At the PBEsol level, MnP-type NiSi shows a density of states within about 0.4 eV of the Fermi energy of 0.266 states/eV per atom.

At the r2SCAN level, MoWS₄ (space group P2₁/c) (pressure: 5 GPa) shows a density of states within about 0.4 eV of the Fermi energy of 0.261 states/eV per atom, a degree of spin polarisation around EF of 2.78 % and a max. atomic spin moment ms of 2.059 Bohr magnetons.

According to PBE, V4Co7Ge6 (space group Im-3m) has a density of states within about 0.4 eV of the Fermi energy of 1.012 states/eV per atom, a degree of spin polarisation around EF of 38.97 % and a max. atomic spin moment ms of 0.819 Bohr magnetons.

According to PBEsol, La₃Pt₂ (space group R3̄) has a density of states within about 0.4 eV of the Fermi energy of 0.946 states/eV per atom.

According to r2SCAN, Ti₂NbCo₈Cu (space group Pmm2) (-1% isotropic strain within the (001) plane) has a density of states within about 0.4 eV of the Fermi energy of 1.262 states/eV per atom, a strain energy per atom of 2.843 meV atom⁻¹ and a mean in-plane stress σ∥ (positive = tensile) of -3.849 GPa.

At the LAK level, orthorhombic Mo₂C shows a density of states within about 0.4 eV of the Fermi energy of 0.523 states/eV per atom.

According to PBEsol, Mo3AlC2 (space group P63/mmc) (-1.2% biaxial strain in the (0001) plane) has a density of states within about 0.4 eV of the Fermi energy of 0.731 states/eV per atom, a strain energy per atom of 4.301 meV atom⁻¹ and a mean in-plane stress σ∥ (positive = tensile) of -4.412 GPa.

According to PBE, Ti₂RuSeS₂ (space group C2) has a density of states within about 0.4 eV of the Fermi energy of 0.723 states/eV per atom.

According to LDA, ZnMn2Se4 (space group Fd-3m) has a density of states within about 0.4 eV of the Fermi energy of 0.688 states/eV per atom, a degree of spin polarisation around EF of -8.04 % and a max. atomic spin moment ms of 3.152 Bohr magnetons.

According to PBE, TiTaC (space group Imma) has a density of states within about 0.4 eV of the Fermi energy of 0.624 states/eV per atom.

According to LDA (VWN), Ti₂VCN₂ (space group C2/m) (ordered C2/m structure) has a density of states within about 0.4 eV of the Fermi energy of 0.435 states/eV per atom.

At the LDA level, Nb₄SSe₇ (space group P3m1) (remark: doubtful) shows a density of states within about 0.4 eV of the Fermi energy of 0.696 states/eV per atom.

At the r2SCAN level, Ta₂V₃Si (space group P6₃/mmc) (+4.5% biaxial strain in (0001), no Poisson relaxation) shows a density of states within about 0.4 eV of the Fermi energy of 1.058 states/eV per atom, a strain energy per atom of 69.07 meV atom⁻¹ and a mean in-plane stress σ∥ (positive = tensile) of 15.10 GPa.

At the PW91 level, ZrNi₆Ge₃Si₃ (space group P6̄m2) shows a density of states within about 0.4 eV of the Fermi energy of 0.593 states/eV per atom.

At the LDA level, TaW₃S₂Se₆ (space group Pm) shows a density of states within about 0.4 eV of the Fermi energy of 0.259 states/eV per atom.

At the r²SCAN+rVV10 level, Zr₂WTiO₈ (space group Pm) (remark: doubtful) shows a density of states within about 0.4 eV of the Fermi energy of 0.238 states/eV per atom and a degree of spin polarisation around EF of 89.67 %.

At the PBE+D3(BJ) level, GaB₃N₂P₂ (space group Cm) shows a density of states within about 0.4 eV of the Fermi energy of 0.092 states/eV per atom.

According to PBE, ZrPt₇Si₅Ge₃ (space group Pm) has a density of states within about 0.4 eV of the Fermi energy of 0.316 states/eV per atom.

At the PBE level, NbSiC₂ (space group P3m1) shows a density of states within about 0.4 eV of the Fermi energy of 0.284 states/eV per atom.

At the r2SCAN level, Ti3WCo8 (space group R3m) shows a density of states within about 0.4 eV of the Fermi energy of 1.370 states/eV per atom.

At the r2SCAN level, Li₈RhO₆ (space group P6₃cm) (remark: doubtful: the k-mesh, or the interpolation on it, may be too coarse) shows a density of states within about 0.4 eV of the Fermi energy of 0.064 states/eV per atom.

According to PBE, MnAu (space group Pm-3m) (on the lattice of MnHg) has a density of states within about 0.4 eV of the Fermi energy of 0.600 states/eV per atom and a max. atomic spin moment ms of 4.043 Bohr magnetons. Experiment gives unstrained MnAu (CsCl type, tetragonally distorted at room temperature, P4/mmm) an ordered moment of 4.6 μB (for Mn, extrapolated to 0 K).

At the MS2 level, W₂Mo₅CrN₈ (space group Pm) shows a density of states within about 0.4 eV of the Fermi energy of 0.388 states/eV per atom.

At the PBEsol level, HfNbO₄ (space group P2₁/c) (remark: doubtful) shows a density of states within about 0.4 eV of the Fermi energy of 0.506 states/eV per atom.

According to r2SCAN, Hf₂NbTi₅Si₈ (space group Pmm2) has a density of states within about 0.4 eV of the Fermi energy of 0.520 states/eV per atom.

According to r2SCAN, Hf₂ZrNbTe₈ (space group P3̄m1) has a density of states within about 0.4 eV of the Fermi energy of 0.370 states/eV per atom.

At the PBEsol level, Co₂Al₅ (space group P6₃/mmc) shows a density of states within about 0.4 eV of the Fermi energy of 0.283 states/eV per atom.

According to LDA, orthorhombic BiNiO₃ (+2% isotropic strain within the (001) plane) has a density of states within about 0.4 eV of the Fermi energy of 0.484 states/eV per atom, a strain energy per atom of 5.519 meV atom⁻¹ and a mean in-plane stress σ∥ (positive = tensile) of 4.305 GPa.

According to r²SCAN+rVV10, Mn3PtTe4 (space group C2/m) (spins ferromagnetic) has a density of states within about 0.4 eV of the Fermi energy of 0.501 states/eV per atom, a degree of spin polarisation around EF of -1.16 % and a max. atomic spin moment ms of 3.952 Bohr magnetons.

According to r2SCAN, ZrTi2N3 (space group C2/m) (+1.2% biaxial strain in the (010) plane) has a density of states within about 0.4 eV of the Fermi energy of 0.399 states/eV per atom, a strain energy per atom of 4.841 meV atom⁻¹ and a mean in-plane stress σ∥ (positive = tensile) of 6.307 GPa.

At the PBEsol level, LiAuSb (space group P4̄3m) shows a density of states within about 0.4 eV of the Fermi energy of 0.430 states/eV per atom and an E − E(F4̄3m ordering) of 91.57 meV atom⁻¹.

At the PBEsol level, TiNb₂TaO₈ (space group Pm) shows a density of states within about 0.4 eV of the Fermi energy of 0.502 states/eV per atom.